Q: What does DFT (r2SCAN) give for a Zn atom (bonded to 4 O; 2.98 Å from the defect) at an O vacancy (charge 0; the missing O was bonded to 2 In and 2 Zn; nearest metals In at 1.5 Å, In at 2.0 Å, Zn at 2.5 Å, Zn at 2.9 Å and Zn at 3.0 Å) in amorphous In-Zn oxide (In:Zn = 1:3) (remark: not checked against measurements; a learned potential made the glass; includes a lasting rearrangement of the glass; with the core hole its sign may differ)?
A: The initial-state Zn 1s core-level shift (CLS) from the mean Zn binding energy in the defect-free film is 0.93 eV and the initial-state Zn 1s core-level binding energy shift relative to the same atom in the defect-free structure is 0.55 eV.